formula  space group  system  method  remark  result
PdAuAgSn2  P3m1  -  GGA-PBEsol  without LO-TO splitting  highest phonon wavenumber at q = 0 (without LO–TO splitting) 177 cm^-1
ordered Mg0.6Zn0.4O  R-3m  ε_biax = -1.6% in the (0001) plane  HSE  -  theoretical bandgap energy 4.8 eV
TiNb2Co  Imm2  -  GGA-PBEsol  -  VRH Poisson's ratio 0.408; longitudinal sound velocity vl (polycrystalline) 5.224 km/s; polycrystalline transverse sound velocity 2.056 km/s; Debye temperature derived from elastic moduli 280.1 K
KLiMgS2  I-4m2  -  LAK  -  cell volume per atom 22 A^3/atom
Mo3As2P  P-62c  -  HISS  -  theoretical bandgap energy 0.0 eV
antiperovskite Mn4N  Pm-3m  +1% uniaxial strain along [001]  GGA-PBEsol  doubtful; without LO-TO splitting  highest phonon wavenumber at q = 0 (without LO–TO splitting) 660 cm^-1
BaCa4Te5  C2/m  -  GGA-PBEsol  -  d_min(Ba–first shell) 3.348 Å; longest center-to-vertex distance in the Ba coordination polyhedron 3.369 Å
Fe3Zn  Pm-3m  -  r2SCAN+SOC  -  net spin moment 2.0 μB per atom
Sc2CrN3  C2/m  -  optPBE-vdW  -  formation energy per atom -1.6 eV atom⁻¹
Nb5Bi  Cmmm  -  HSE  -  cell volume per atom 19 A^3/atom
Nb3CuAg  I4mm  -  vdW-DF-cx  -  cell volume per atom 16 A^3/atom
ordered AgBr0.2I0.8  I4/mmm  ε_biax = +2% in the (110) plane  GFN1-xTB (tight binding)  -  cell volume per atom 29 A^3/atom
Ca4Si2Se7S  Pm  -  r2SCAN+D3(BJ)  doubtful: it includes the strain energy of another functional's geometry  ΔE_mix vs. Ama2 Ca2SiS4 and Ama2 Ca2SiSe4 -7.647 meV atom⁻¹
Zr4Ta3TiGe4  I-42m  -  GGA-PBEsol  -  softest optical mode frequency at q = 0 (negative if unstable) 69.11 cm^-1
ordered Sn0.1Ge0.3Si0.6  I-4m2  -3% [110] uniaxial strain  GFN1-xTB (tight binding)  -  softest optical mode frequency at q = 0 (negative if unstable) 38.38 cm^-1
MgZn2S2Se  P3m1  ε_biax = -0.5% in the (0001) plane  GGA-PBEsol  -  softest optical mode frequency at q = 0 (negative if unstable) 48.93 cm^-1; lattice thermal conductivity (κxx + κyy + κzz)/3 at 300 K 13.07 W/m-K; lattice contribution to the thermal conductivity normal to the c axis at 300 K 14.54 W/m-K; lattice thermal conductivity κL along c at 300 K 10.12 W/m-K; Tr(κL)/3 at 300 K with zero isotopic mass variance 13.72 W/m-K